Formula, System, Theory, Remark, Result
reaction Ru(EtCp)2* → Ru(cyclo[C(CHCH3)CHCHCHCH])(EtCp)* + H* on Ru(0001) precovered with 1.3 (EtCp) per nm², 1.59 nm² cell, rev-vdW-DF2, this method missed its lab check on clean surfaces' barriers, "activation barrier relative to the adsorbed reactant 0.56 eV; change in transition-state energy from the clean surface, with both energies relative to the gas 0.47 eV"
the reaction SiI3CH2CHCH2* → SiI2CH2CHCH2* + I* on Si-terminated NiSi2(111), -, RPBE//rev-vdW-DF2, "the reactant is unbound in this method, so this means little", activation barrier relative to the adsorbed reactant 0.72 eV